At the transition-state theory on optB88-vdW//r²SCAN+rVV10 level, the reaction O-H* + AlHMe2 → O-AlHMe* + CH4 (AlHMe2 = hydridodimethylaluminium) at a full inhibitor layer of (dimethylamino)trimethylsilane (bound by SiMe3(NMe2) + H* → SiC3H9* + C2H7N; 2.8 per nm²) on a-SiO2 with an OH site density of 4.1 sites/nm² (at a gas pressure of 10 Pa, in a 1.45 nm² simulation cell) (remark: not checked against measurements; one patch of a glass that a learned potential made; the slab has a lower form; with estimated vibrations) shows a log10 of the net rate per site in s⁻¹, ignoring competing reactions (150 °C) of -2.4, a log10 of the net rate per site in s⁻¹, ignoring competing reactions (250 °C) of -2.4 and a log10 of the net rate per site in s⁻¹, ignoring competing reactions (350 °C) of -2.3. According to transition-state theory on r²SCAN+rVV10, the reaction [C6H5N]H* + Hf(NMe2)4 → [C6H5N]Hf(NMe2)3* + HNMe2 (Hf(NMe2)4 = tetrakis(dimethylamido)hafnium) at a full inhibitor layer of aniline (bound by aniline → C6H6N* + ½ H2; 4.0 per nm²) on (0001)-oriented Ru with a (2×2) superstructure of hcp-bound O (one O per four surface Ru atoms) (at a gas pressure of 10 Pa, in a 1.76 nm² simulation cell) (remark: not checked against measurements; from a constrained structure, not a true saddle; the final products' energy is unknown; with estimated vibrations) has a log10 of the net rate per site in s⁻¹, ignoring competing reactions (150 °C) of -47.4, a log10 of the net rate per site in s⁻¹, ignoring competing reactions (250 °C) of -39.4 and a log10 of the net rate per site in s⁻¹, ignoring competing reactions (350 °C) of -33.9. According to transition-state theory on optB88-vdW//r²SCAN+rVV10, tetrakis(dimethylamido)hafnium adsorbed on a full inhibitor layer of butyltrihydroxysilane (bound by Si(nBu)(OH)3 → SiC4H11O3* + ½ H2; 5.4 per nm²) on bare Cu(111) (1.48 nm² cell) (remark: not checked against measurements; the reference layer relaxed to a lower form; with estimated vibrations) has a log10 of the rate constant of molecular desorption in s⁻¹ (150 °C) of 11.9. According to transition-state theory on rev-vdW-DF2//r²SCAN+rVV10, MoCl5 adsorbed on a full inhibitor layer of phenol (bound by phenol → C6H5O* + ½ H2; 2.7 per nm²), less one molecule per cell, on bare W(110) (1.48 nm² cell, gas at 10 Pa) (remark: not checked against measurements; with estimated vibrations) has a log10 of the equilibrium fractional coverage by the intact molecule, ignoring reactions (400 °C) of 0.0. At the r²SCAN+rVV10 level, the reaction O-[C3H9Si]* + Y(MeCp)3 → O-Y(MeCp)2* + [C3H9Si]MeCp (Y(MeCp)3 = tris(methylcyclopentadienyl)yttrium) at a full inhibitor layer of (dimethylamino)trimethylsilane (bound by SiMe3(NMe2) + H* → SiC3H9* + C2H7N; 2.5 per nm²), less one molecule per cell, on a-HfO2 with an OH site density of 6.7 sites/nm² (1.19 nm² supercell) (remark: a spectator ligand has slipped on or left its metal; one patch of a glass that a learned potential made) shows a reacting Si-C distance at the transition state of 2.12 Å, a reacting Y-O distance at the transition state of 2.29 Å, a reacting Si-O distance at the transition state of 2.11 Å, a reacting Y-C distance at the transition state (shortest of 5) of 2.72 Å and a reacting Y-C distance at the transition state (longest of 5) of 2.95 Å. At the r²SCAN+rVV10 level, the reaction N-H* + HfCl4 → N-HfCl3* + HCl on β-Si3N4(0001) slab with surface densities of 6.0 nm⁻² for Cl and 6.0 nm⁻² for NH (1.50 nm² supercell) (remark: not checked against measurements) shows a reaction energy (from the separated reactants to the adsorbed products) of 1.76 eV, a reaction energy (from the separated reactants to the separated products) of 1.91 eV and a desorption energy of the gaseous product of 0.15 eV. According to transition-state theory on optB88-vdW//r²SCAN+rVV10, the reaction [C4H9S]* + Hf(NMe2)4 → NMe2* + [C4H9S]Hf(NMe2)3 (Hf(NMe2)4 = tetrakis(dimethylamido)hafnium) at a full inhibitor layer of butanethiol (bound by BuSH → C4H9S* + ½ H2; 7.0 per nm²) on clean Rh(111) surface (at a gas pressure of 10 Pa, in a 0.99 nm² simulation cell) (remark: not checked against measurements; a surface atom is drawn up, over an unknown barrier; an inhibitor lifts off the surface, over an unknown barrier; from a constrained structure, not a true saddle; its electronic state is in doubt; r2SCAN+rVV10's magnetism here may be an artefact; with estimated vibrations) has a Arrhenius activation energy of the reaction from the adsorbed state (250 °C) of 3.31 eV, a log10 of the rate constant of the reaction from the adsorbed state in s⁻¹ (250 °C) of -23.4 and a log10 of the reaction probability per collision (250 °C) of -36.5. At the rev-vdW-DF2//r²SCAN+rVV10 level, the reaction MoOF4 → MoF4* + O* at a full inhibitor layer of acetic acid (bound by AcOH → C2H3O* + O* + ½ H2; 3.9 per nm²) on clean Mo(110) surface (1.54 nm² supercell) (remark: not checked against measurements) shows a reaction energy (from the separated reactants to the adsorbed products) of -1.21 eV. At the transition-state theory on r²SCAN+rVV10 level, MoCl5 adsorbed on a full inhibitor layer of iodoethane (bound by EtI → C2H5* + I*; 1.7 per nm²), less one molecule per cell, on clean (100) surface of TiN (1.78 nm² supercell) (remark: not checked against measurements; its electronic state is in doubt; the inhibitors move aside, over an unknown barrier; with estimated vibrations) shows a Arrhenius activation energy of molecular desorption (400 °C) of 6.12 eV, a log10 of the prefactor of molecular desorption in s⁻¹ (400 °C) of 19.3, a log10 of the rate constant of molecular desorption in s⁻¹ (250 °C) of -39.7, a log10 of the rate constant of molecular desorption in s⁻¹ (400 °C) of -26.5 and a log10 of the rate constant of molecular desorption in s⁻¹ (550 °C) of -18.2. At the transition-state theory on r²SCAN+rVV10 level, MoCl5 adsorbed on a full inhibitor layer of bis(dimethylamino)dimethylsilane (bound by SiMe2(NMe2)2 → SiC4H12N* + C2H6N*; 1.3 per nm²) on clean (001) surface of C54-TiSi2 (at a gas pressure of 10 Pa, in a 1.57 nm² simulation cell) (remark: not checked against measurements; the inhibitors move aside, over an unknown barrier; the slab has a lower form; with estimated vibrations) shows a log10 of the equilibrium fractional coverage by the intact molecule, ignoring reactions (400 °C) of 0.0. According to optB88-vdW//r²SCAN+rVV10, the reaction O-H* + Hf(OtBu)4 → O-Hf(OtBu)3* + tBuOH (Hf(OtBu)4 = tetrakis(tert-butoxo)hafnium) on a-Si2N2O (NH2: 1.7 nm⁻², OH: 3.4 nm⁻², NH: 3.4 nm⁻²) (1.18 nm² supercell) (remark: r2SCAN+rVV10 missed its lab check on barriers; a lower, reacted state exists; crowded by its periodic images; its edge-sharing tetrahedra may be unusually reactive; one patch of a glass that a learned potential made; the slab has a lower form) has an activation barrier (from the adsorbed state) of 0.33 eV. According to RPBE//r²SCAN+rVV10, the reaction Ru(acac)2(CO)2 → Ru(acac)2(CO)* + CO* (Ru(acac)2(CO)2 = bis(acetylacetonato)dicarbonylruthenium) on clean Co(0001) surface (1.47 nm² supercell) (remark: r2SCAN+rVV10 missed its lab check on barriers) has a transition-state energy (relative to the separated reactants) of 2.87 eV. At the rev-vdW-DF2//r²SCAN+rVV10 level, the reaction Mo(NtBu)2(NMe2)* + H2 → MoH(NtBu)2* + HNMe2 on hydroxylated monoclinic ZrO2(-111), with 4.5 bridging OH per nm², carrying the product of O-H* + Mo(NtBu)2(NMe2)2 → O-Mo(NtBu)2(NMe2)* + HNMe2 (1.33 nm² cell) (remark: not checked against measurements) shows an activation barrier (from the adsorbed state) of 1.65 eV, a transition-state energy (relative to the separated reactants) of 1.57 eV, a reaction energy (from the separated reactants to the adsorbed products) of -0.01 eV, a reaction energy (from the separated reactants to the separated products) of 0.77 eV and a desorption energy of the gaseous product of 0.78 eV. According to transition-state theory on r²SCAN+rVV10, the reaction Hf(MeCp)2Me(OMe) → Hf(MeCp)2(OMe)* + Me* (Hf(MeCp)2Me(OMe) = methoxo(methyl)bis(methylcyclopentadienyl)hafnium) on amorphous Al2O3 with 7.2 F per nm² (2.22 nm² cell, gas at 10 Pa) (remark: this method missed its lab check on sticking probabilities; a lower path may exist; a structure isn't fully relaxed; one patch of a glass that a learned potential made; the slab has a lower form; with estimated vibrations) has a log10 of the prefactor of the reaction from the adsorbed state in s⁻¹ (250 °C) of 13.2 and a log10 of the rate constant of the reaction from the adsorbed state in s⁻¹ (250 °C) of -3.5. According to r²SCAN+rVV10, the reaction O-H* + Ru(EtCp)2 → O-Ru(EtCp)* + EtCpH (Ru(EtCp)2 = bis(ethylcyclopentadienyl)ruthenium) at a full inhibitor layer of 3-hexyne (bound by hexyne + H* → C6H11*; 2.7 per nm²), less one molecule per cell, on amorphous MoO3 surface bearing 4.1 OH groups per square nanometer, a model of the native oxide on Mo metal (1.46 nm² supercell) (remark: not checked against measurements; an unconfirmed saddle; one patch of a glass that a learned potential made) has a transition-state energy (relative to the separated reactants) of 1.26 eV, an activation barrier (from the adsorbed state) of 2.06 eV and a shift of the transition-state energy by the inhibitor (inhibited less uninhibited surface, each at its best site) of 1.39 eV.